At the DFT (r2SCAN) level, Ti4TaNb2 (space group No. 2) shows a single-crystal elastic constant C24 of 1.9 GPa, a single-crystal elastic constant C25 of -0.5 GPa, a single-crystal elastic constant C26 of -3.1 GPa, a single-crystal elastic constant C34 of -2.3 GPa, a single-crystal elastic constant C35 of -5.0 GPa and a single-crystal elastic constant C36 of 5.2 GPa. At the DFT (r2SCAN) level, LiNbAs2O6 (space group No. 5) shows an energy separation between the two highest valence bands of 0.33 eV. At the DFT (r2SCAN) level, Ca2TiIr3 (space group No. 194) shows a modulus of rigidity of 51.4 GPa, a Young's modulus of 138 GPa, a lateral contraction ratio ν of 0.34, a crystallographic density D_x of 10.8 g/cm^3, a hydrostatic bulk modulus of 147 GPa and a universal anisotropy index A^U of 0.87. According to r2SCAN+rVV10, AgGeSeS2 (space group No. 12) has a single-crystal elastic constant C11 of 32.4 GPa, a single-crystal elastic constant C12 of 11.6 GPa, a single-crystal elastic constant C13 of 10.5 GPa, a single-crystal elastic constant C22 of 101 GPa, a single-crystal elastic constant C23 of 27.5 GPa and a single-crystal elastic constant C33 of 36.2 GPa.